DFT results

| Crystal | Symmetry | Functional | Remark | Result |
|---|---|---|---|---|
| Er2PoS2 | #71 | r2SCAN+rVV10 shifted to the HSE06 gap | - | n_a(589 nm) 3.23; index of refraction for b-polarized light (589 nm) 2.59; real part of the refractive index for E ∥ c at 589 nm 2.99 |
| ThNCl | #129 | r²SCAN | - | bulk modulus 89 GPa |
| ScCrF5 | #14 | r2SCAN+U | - | valence-band effective DOS at 300 K 8.5e+20 per cm³; spacing between the uppermost valence band and the next one of like spin 0.00 eV |
| Ta2OsB2 | P4/mnc | r²SCAN | - | bulk modulus 322 GPa |
| Cs3AgPo | #176 | r2SCAN+rVV10 | - | average volume per atom 49.0 Å³/atom |
| UScPo3 | #63 | HSE06 | - | theoretical band gap 0.00 eV |
| scheelite-type ErVO4 | - | HSE06 | 4f levels left out | theoretical smallest direct band-gap energy E_g,dir 4.27 eV |
| KNiTiS3 | #11 | r²SCAN | - | spacing between the uppermost valence band and the next one of like spin 0.13 eV |
| Fe5Ni2Pt | #139 | r²SCAN | - | ⟨ε_2^inter⟩ (800–2500 nm) 28 |
| Au6SiBi2 | #225 | r²SCAN | elastically unstable | stiffness matrix element C11 143 GPa; stiffness matrix element C12 94.9 GPa; stiffness matrix element C44 -11.4 GPa |
| BaAgSn2Se6 | #15 | HSE06 | - | theoretical band gap in the presence of spin-orbit coupling 0.00 eV |
| Rh2HfGa | I4/mmm | r²SCAN | - | Ga 4p orbital occupancy per atom 2.3; occupied Ga 4p band center relative to the Fermi level -3.84 eV |